Calculated properties

## Mg3LaPr2Ag3 [Amm2]
SevenNet-l3i5 (machine-learned potential) results
energy of formation: -0.27 eV per atom

## VMn4Mo5 [P4/mmm]
HSE06 results
energy of formation: 0.77 eV per atom

## TiPtO4 [Cmmm]
rev-vdW-DF2 results
energy of formation: -1.94 eV per atom

## Ba2AgPd3Zn4 [C222]
OFR2 results
remark: doubtful: it includes the strain energy of another functional's geometry
energy of formation: -0.41 eV per atom